r2SCAN on r2SCAN+rVV10 geometries gives MoTe2 (2H polytype, P63/mmc) containing 4.1×10²⁰ As atoms per cm³ on 1.56% of its Te lattice sites (bulk layered crystal, periodic array of neutral dopants, at the undoped r2SCAN+rVV10 lattice, no spin-orbit coupling) (remark: not checked against measurements) an energy of the conduction valley at K relative to the band edge in the undoped host of 0.139 eV, a change upon doping in the energy offset of the K conduction valley from the CBM of -0.019 eV, an E_VBM − Ev(K) in the undoped host of 0.071 eV and a change on doping in the depth of the valence valley at K below the valence band edge of 0.052 eV. TASK on r2SCAN+rVV10 geometries gives hexagonal MoTe2 (2H, P63/mmc) with 6.25% Se occupancy of the Te site (1.6×10²¹ Se atoms/cm³) (bulk layered crystal, periodic array of neutral dopants, at the undoped r2SCAN+rVV10 lattice, no spin-orbit coupling) (remark: not checked against measurements) an energy of the conduction valley at K relative to the band edge in the undoped host of 0.027 eV, an E_VBM − Ev(K) in the undoped host of 0.038 eV and a change on doping in the depth of the valence valley at K below the valence band edge of 0.046 eV. LAK on r2SCAN+rVV10 geometries predicts that MoS2 (2H polytype, P63/mmc) containing 5.8×10²⁰ Re atoms per cm³ on 3.12% of its Mo lattice sites (bulk layered crystal, periodic array of neutral dopants, at the undoped r2SCAN+rVV10 lattice, no spin-orbit coupling) (remark: not checked against measurements) has an energy of the conduction valley at K relative to the band edge in the undoped host of 0.038 eV and a change upon doping in the energy offset of the K conduction valley from the CBM of -0.018 eV.